Simulation summary

- cubic AlP (100)/rhombohedral CdCN2 (01-12) interface: r2SCAN+rVV10 ideal work of separation 1.17 J/m^2, d_min (film–substrate) 1.89 angstrom, interface dipole potential 0.85 eV
- interface of ZnS1−xTex (x = 0.1875) with ZnxMg1−xS (x = 0.6875) grown on Hg0.25Zn0.75S(001): HSE06 with spin–orbit coupling Ec(Zn0.6875Mg0.3125S) - Ec(ZnS0.8125Te0.1875) 0.071 eV, Ev(ZnS0.8125Te0.1875) - Ev(Zn0.6875Mg0.3125S) 1.029 eV, calculated bandgap of ZnS0.8125Te0.1875 2.460 eV, calculated bandgap of Zn0.6875Mg0.3125S 3.560 eV
- cubic YZn (110)/trigonal Mg3Nb6O11 (11-20) interface: r2SCAN+rVV10 d_min (film–substrate) 2.09 angstrom, interface dipole potential 0.05 eV
- Fe (110) on top of NaF (110): r2SCAN+rVV10 (remark: this method failed a lab check: a work of adhesion's change between two substrates) ideal work of separation 0.85 J/m^2, work of adhesion (capped at twice the metal surface energy) 0.85 J/m^2, wetting angle 134 degrees
- film of Hf3Rh5 on Si (001): r2SCAN with HSE06 band edges (remark: this method failed its lab check) barrier height ΦBn 0.57 eV, barrier height ΦBp 0.55 eV
- rhombohedral CrCl3 (0001)/orthorhombic OsAs2 (010) interface: r2SCAN+rVV10 with HSE06 band edges Ev(CrCl3) - Ev(OsAs2) -2.28 eV, Ec(CrCl3) - Ec(OsAs2) 0.38 eV
- a-Mg0.9Hf0.1O1.1 on top of ML WSe2: dielectric-dependent PBE0 (remark: a learned potential made the glass; this method failed its lab check) calculated Eg (insulator) 5.853 eV
- film of Ti2In5 on ZnO (000-1): r²SCAN interfacial energy -0.96 J/m^2
- Ta3Ti on amorphous Al2O3: r²SCAN (remark: a learned potential made the glass; this method failed a lab check: effective work function on HfO₂) effective work function (EWF) 3.816 eV
- Be substituting for Ge at the interface between GaAs and the Ge(110) substrate, at a coverage of 1.46 × 10¹⁴ atoms cm⁻²: HSE06 energy change on moving the impurity from the main interface site to a substitutional site in the germanium interior 0.13 eV, E(Ge site, 1st atomic layer of Ge) − E(main interface site) 0.00 eV
- amorphous La0.8Y0.2O1.09N0.27 on InAs: r²SCAN (remark: a learned potential made the glass; this method failed its lab check) ρ (insulator) 5.688 g cm⁻³, high-frequency dielectric constant of the insulator 4.686
- tetragonal TiAl3 (112)/rhombohedral Sr2NI (10-14) interface: r2SCAN+rVV10 (remark: this method failed a lab check: work of separation) ideal work of separation 0.88 J/m^2